RS-DDH run on CH7F5N6O2S (P-1), pressure: 3 GPa finished: calculated band gap = 6.7 eV
HSE12s run on ZrVCu2Sn4 (P4mm), on the lattice of ZrVCu2Ge4 finished: calculated band gap = 0.0 eV
DFT (PBEsol) run on Y2Hf3ScRh6 (I4mm) finished: volume = 18 Å³/atom
MS-B86bl run on SnTaMoS6 (P3m1) finished: density of states within about 0.2 eV of the Fermi level = 0.333 states/eV per atom
DFT (PBEsol) run on Hf5C4O (R-3m) finished: lowest optical phonon at the zone centre (negative if imaginary) = 65.99 cm⁻¹
vdW-DF3-opt1 run on R-diniobium pentoxide (C2/m), uniaxial [001] strain of +2.4%, laterally clamped finished: hole mass (harmonic mean over directions) = 1.982 m_e, energy relative to the unstrained cell = 5.217 meV/atom, uniaxial stress, positive in tension = 4.847 GPa
RPA@r2SCAN run on In2B2P3As (P3m1) finished: formation energy = 0.0 eV/atom
DFT (PBEsol) run on Ta3NbRu3Co (Amm2), +3% shear strain between [100] and [001] finished: energy relative to the unstrained cell = 2.461 meV/atom, shear stress = 1.759 GPa
MS-B86bl run on AgZrP2 (P4/nmm) finished: calculated band gap = 0.0 eV
r2SCAN+rVV10 run on SrPtSn (P2_13) finished: formation energy = -0.9 eV/atom
PET-OMat-S (machine-learned potential) run on Ba5Cd (C2/m) (remark: without LO-TO splitting) finished: highest zone-center phonon frequency = 82 cm-1
MACE-MPA-0 (machine-learned potential) run on VTi2Si3C6 (P3m1), -1% uniaxial strain along [11-20] finished: volume = 12 Å³/atom